According to MACE-MPA-0 (machine-learned potential), SrAuP in I41md has an atomic volume of 23.6 Å^3/atom.
At the LDA level, Au_Ni (3-fold site) in SrNi12B6 in #166 (Au doping level: 8.33%) shows a density of electronic states g(E) within roughly 0.4 eV on either side of the Fermi level of 0.483 states/eV per atom.
At the TASK level, the SbPS4 (110) surface in #20 (5.4 Å thin film) shows an ionization potential (IP) of 6.27 eV.
At the LDA level, As_Se (site 2 of 4) in Cd5Hg3S4Se4 in #160 (sublattice concentration 1/12) (remark: doubtful: it includes the strain energy of another functional's geometry) shows a substitutional energy of 1.24 eV.